First-principles data

crystal	space group	case	theory	remark	direct multiphonon capture cross-section at 300 K (electron capture at charge -1) [cm²]
InGaZnO4	P2/m	Mg on Zn's site next to a vacancy of Zn, with its cations ordered, net spin 1 μB at charge -1 and 0 μB at charge -2	HISS + one-dimensional multiphonon theory with HSE06 coupling	one charge is never the lowest (negative U); the carrier changes its orbital on the way; such values missed their lab check badly, and real capture can be far faster	2.5e-19